Calculated properties

Formula & Case & Theory & Remark & Result \\
\hline
O vacancy near the amorphous Al$_{2}$O$_{3}$/amorphous InGaZn$_{4}$O$_{7}$ interface & 6.4 Å into the amorphous InGaZn4O7 from interface 1, total charge +1, reaction: H in the O vacancy → the vacancy + H on a nearby anion & hybrid DFT (HSE06) & one path at one site in one model; the products have a lower arrangement; not checked against measurements & energy of the transition state relative to the final state 1.18 eV; reaction energy, ΔE -0.20 eV \\
an O vacancy in amorphous In-Ga oxide (In:Ga = 1:5) & 180-atom sample no. 4 & hybrid DFT (HSE06) & a learned potential made the glass; not checked against measurements; corrected for the glass's own relaxation & migration energy for long-range transport measured from the global-minimum site, charge state +2 1.25 eV \\
Hf(NH$_{2}$)(HI)I$_{2}$ on the Hf/N-terminated (100) surface of HfN & - & rev-vdW-DF2 & the program warned about an electronic state & closest Hf(ads)–N(surf) contact 2.13 Å; shortest Hf(adsorbate)–Hf(surface) bond length 3.07 Å; closest I(ads)–Hf(surf) contact 2.98 Å; closest N(ads)–Hf(surf) contact 2.26 Å; longest intra-adsorbate Hf-I bond length 2.96 Å; d(I–H) in the adsorbate 1.91 Å \\
the Σ17 (223)[1-10] symmetric tilt grain boundary in CsCl-type RuAl & - & RPBE & not checked against measurements & grain boundary energy per unit area 1.363 J m-2 \\
low-density amorphous InGaZnO$_{4}$ (5.53 g/cm³) & O atom (bonded to 3 In and 1 Zn; 3.80 Å from the defect) at an O vacancy holding one H (charge -1; as H on metal; the missing O was bonded to 4 In; nearest metals In at 1.9 Å, In at 2.0 Å, In at 2.5 Å, In at 2.7 Å and Ga at 3.6 Å) & DFT (r2SCAN) & not checked against measurements; a learned potential made the glass; metals trap two of the electrons, and in HSE06 such forms are almost never as stable as charge +1; includes a lasting rearrangement of the glass; without the cell's charged background, about 0.2 eV higher per unit of positive charge; with the core hole its sign may differ & initial-state ΔBE(O 1s) vs. the O mean in the defect-free film -0.37 eV; initial-state oxygen 1s core-electron binding energy minus that of the same atom without the defect 0.00 eV \\
amorphous oxide with a metal composition of In:Ga:Zn = 2:1:2 & In atom (bonded to 5 O; 2.59 Å from the defect) at interstitial H (charge -1; as a hydroxyl; nearest metals In at 2.6 Å, Zn at 2.7 Å, In at 2.7 Å, In at 2.7 Å and In at 2.8 Å) & HSE06 on r2SCAN geometries & such values missed their lab check, which had only other elements; a learned potential made the glass; it may ionize in a larger cell; metals trap two of the electrons, and in HSE06 such forms are almost never as stable as charge +1; includes a lasting rearrangement of the glass & ¹¹⁵In quadrupolar coupling constant C_Q -184 MHz \\
gas-phase oxidative-addition pathway from Ru(CO)$_{4}$ + SiH$_{2}$Cl$_{2}$ to Ru(SiH$_{2}$Cl)Cl(CO)$_{4}$ & - & transition-state theory with Eckart tunneling on PW6B95-D3(BJ)//ωB97X-D3(BJ) & the same calculation in ωB97M-V missed its lab check on rates; overstated, as the saddle lies below the reactants; may be far slower at low pressure & log10 of the bimolecular rate constant in cm³/(molecule·s) at 100 °C (high-pressure limit) -16.2; log10 of the bimolecular rate constant in cm³/(molecule·s) at 200 °C (high-pressure limit) -16.0; log10 of the bimolecular rate constant in cm³/(molecule·s) at 300 °C (high-pressure limit) -15.9; log10 of the bimolecular rate constant in cm³/(molecule·s) at 400 °C (high-pressure limit) -15.7 \\
non-crystalline Si$_{3}$N$_{4}$ functionalized with NH$_{2}$ at 4.3 groups/nm² and NH at 4.3 groups/nm² & C atom (in C4H8O; bonded to H, O and C, and to N of the surface) of reacted butanal (inserted into a surface Si-N bond), surface coverage 0.86 nm⁻² & PBEsol ΔSCF on r2SCAN+rVV10 geometries & not checked against measurements; one small patch, and a learned potential made the glass; the surface is metastable, as it has a lower form; other products may be lower & core-level C 1s binding-energy shift (relative to C bonded to H, O and C in gaseous butanal) -2.67 eV \\